DFT results

| Compound | Space group | System | Method | Remark | Result |
|---|---|---|---|---|---|
| AsH₃/hydroxylated m-HfO₂(001), bridging OH density 7.6 nm⁻² | - | coverage 0.95 per nm², intact | rev-vdW-DF2//r2SCAN+rVV10 | not checked against measurements | E_ad (negative values indicate attraction to the surface) -0.36 eV |
| bare Mo(110) surface | - | ordered monolayer of the alcohol C10H5F17O (R-OH → RO* + ½ H2, R = 1H,1H,2H,2H-perfluorodecyl) | BEEF-vdW on rev-vdW-DF2 geometries | this kind of calculation missed its lab check | molecular areal density of lowest energy per molecule (candidates 2.38, 2.86 and 3.58) 2.86 molecules/nm² |
| SiO2 on the polar faces of GaN | - | O atom (bonded to 1 H at 0.97 Å, 1 Si at 1.69 Å and 1 Ga at 1.95 Å; bonded to the added H; 2.9 Å into the amorphous SiO2 from the interface at the N face (000-1) of GaN) at interstitial H (charge +1; 3.4 Å into the amorphous SiO2 from the interface at the N face (000-1) of GaN) in a stack | PBEsol ΔSCF on HSE06 geometries | atoms' shifts narrowly missed their lab check; one small model of the interface | ΔE_B(O 1s) referenced to the average line position inside the a-SiO₂ layer without the defect 2.11 eV; initial-state O 1s CLS vs. the mean line of the defect-free a-SiO₂ interior 2.40 eV; final-state contribution to the O 1s core-level shift relative to the mean line inside defect-free amorphous SiO₂ -0.29 eV |
| the aqueous equilibrium [Ti(H2O)6]³⁺ + SO4²⁻ ⇌ [Ti(SO4)(H2O)5]⁺ + H2O | - | ligand, in any protonation state: sulfate | LC-ωPBE-D3(BJ)/SMD//B3LYP-D4 with no outer waters | the same calculation in ωB97M-V/SMD missed its lab check; the method's mean absolute error on like measurements is 10.4 log units | log10 of the stability constant at 25 °C 16.7 |
| wurtzite AlN with Li on 8.33% of the cation sites and Ti on 16.7% of the cation sites | - | stress-free, one quasi-random Al36Ti8Li4N48 cell | r2SCAN+rVV10 | - | d_mean(Li), bond length 2.035 Å |
| β-Si₃N₄(0001) functionalized with 6.0 NH₂ and 6.0 NH per square nanometer | - | reaction N-AlMeCl* + N2H4 → N-AlCl(NHNH2)* + CH4 (co-reactant's ligand exchange; following N-H* + AlMe2Cl → N-AlMeCl* + CH4; the grafted Al is bonded to one N and two NH2 of the surface), 1.50 nm² cell | r2SCAN+rVV10 | - | E_HOMO (slab, vs. vacuum, after reaction, any gas product removed) -4.56 eV; slab LUMO energy relative to vacuum after the reaction step (any gaseous product removed) -0.73 eV; change in outward dipole moment per cell from the pre-reaction to the post-reaction surface (any gaseous product removed) 0.23 e Å |
| SiO₂ on the basal planes of 4H-SiC | - | O vacancy with added 2 H (charge 0; 1.0 Å into the amorphous SiO2 from the interface at the Si face (0001) of 4H-SiC; nearest its centre are H at 0.9 Å, H at 1.0 Å and Si at 1.7 Å) in a stack | PBEsol on HSE06 geometries | atoms' shifts narrowly missed their lab check; one small model of the interface | defect-induced Si 2p BE shift in the initial-state approximation (one atom, 1.7 Å from the defect center) -0.65 eV; defect-induced Si 2p BE shift in the initial-state approximation (one atom, 1.8 Å from the defect center) -0.61 eV; defect-induced O 1s BE shift in the initial-state approximation (one atom, 2.3 Å from the defect center) -0.03 eV; defect-induced O 1s BE shift in the initial-state approximation (one atom, 2.5 Å from the defect center) 0.05 eV; defect-induced C 1s BE shift in the initial-state approximation (one atom, 2.7 Å from the defect center) 0.27 eV; defect-induced C 1s BE shift in the initial-state approximation (one atom, 2.8 Å from the defect center) 0.15 eV |
| bixbyite diindium trioxide | - | N_{O}–V_{O} complex, net spin 1 μB at charge +2 and 0 μB at charge +1, in a metastable form at charge +1 | HISS | one charge is never the lowest (negative U) | configuration-coordinate difference ΔQ between the q = +2 and q = +1 equilibrium geometries 3.52 amu^½ Å; maximum displacement of any atom between the q = +2 and q = +1 geometries 0.39 Å |
| hydroxylated w-ZnO(0001) with a bridging OH coverage of 5.6 nm⁻² | - | O atom (bonded to H and C, and to Zn of the surface; donating an H bond to O) of intact adsorbed iPrOH, coverage 0.92 per nm² | PBEsol ΔSCF on r2SCAN+rVV10 geometries | not checked against measurements; the slab has an unscreened polarization field; at best metastable, as a reacted form is lower; a bond of the surface opens | O 1s XPS chemical shift vs. O bonded to H and C in gaseous propan-2-ol -3.21 eV |
| aluminium nitride (AlN) | P6₃mc, no. 186 | primary Al recoil, wurtzite structure, bonded to 4 N, 192-atom cell at 0 K, kicked along [-0.52 1 -0.48 0.13], 41° from pointing at a bonded neighbour, on a line that passes 0.4 Å from the Al atom 3.1 Å ahead, one trajectory after a recoil of 61.6 eV | r2SCAN molecular dynamics | - | PKA kinetic energy at t = 36.14 fs 0.54 eV; PKA kinetic energy at t = 54.12 fs 0.38 eV; PKA kinetic energy at t = 80.07 fs 0.23 eV; PKA kinetic energy at t = 121.36 fs 0.20 eV; PKA kinetic energy at t = 182.47 fs 0.41 eV; PKA kinetic energy at t = 271.26 fs 0.23 eV |
| amorphous oxide with a metal composition of In:Ga:Zn = 2:1:3 | - | O atom (bonded to 2 In, 1 Ga and 1 Zn; 2.73 Å from the defect) at an O vacancy holding one H (charge +1; as H on metal; the missing O was bonded to 2 In and 2 Zn; nearest metals Zn at 2.0 Å, In at 2.1 Å, In at 2.4 Å, Zn at 2.5 Å and Zn at 3.5 Å) | r²SCAN | such values missed their lab check; a learned potential made the glass | ¹⁷O quadrupole coupling constant (C_Q) -2.09 MHz; electric-field-gradient (EFG) asymmetry η 0.69 |
| the gas-phase ligand exchange Al(CH3CH(CH3)O)(CH3)2 + GeH4 → AlH(CH3CH(CH3)O)(CH3) + GeH3CH3 | - | - | r2SCAN-D4//ωB97X-D3(BJ) | not checked against measurements | activation enthalpy at 298 K relative to the separated reactants on the singlet surface 114.4 kJ mol⁻¹ |